crystal; symmetry; case; method; result; lab value
Ti16Ge5N12; R3m; (0001) surface; r2SCAN; molecular H₂O adsorption energy (DFT, r2SCAN) -0.10 eV; -
sillenite Bi₁₂TiO₂₀; -; -; r2SCAN; "calculated density 8.96 g/cm3; formation energy with respect to competing phases -8 meV atom⁻¹; atomisation energy per atom 4.18 eV atom⁻¹"; density = 9.1 g/cm³ (sillenite, single crystal, pycnometry)
TaWC₂; P6₃/mmc, hexagonal; -; r2SCAN; "calculated density 15.12 g/cm3; formation energy with respect to competing phases 192 meV atom⁻¹; atomisation energy per atom 8.01 eV atom⁻¹; N(EF) 0.44 per eV per atom"; -
ordered Hg₀.₅Zn₀.₅Se; I-42d, tetragonal; -; r²SCAN+rVV10; net spin moment 0.00 μB/atom; -
Zr2Nb2Mn3Fe3Si2; P-6m2; (20-21) surface; r2SCAN; surface energy σ 2.26 J/m2; -
ordered Ba₀.₂Sr₀.₈O; I4/m, tetragonal; -; r²SCAN+rVV10; atomic volume 17.8 Å^3/atom; -
SrSc₈Hf₉N₁₈; P-31m, trigonal; -; r2SCAN; net spin moment 0.00 μB/atom; -
ordered Mg₀.₅Zn₀.₅Te; I-42d, tetragonal; -; HSE06; theoretical energy gap 2.79 eV; -